Computed values

According to HSE06, N on Si's site with added H near the interface of SiO2 on Si0.75Ge0.25(001) strained to Si (8.1 Å into the Si0.75Ge0.25 from interface 1) (remark: one site in one model; one charge is only metastable; the passivant doesn't stay bonded at the defect; this method missed its lab check) has a thermodynamic charge transition level ε(+1/0) referenced to the Si0.75Ge0.25 valence band maximum of -0.38 eV.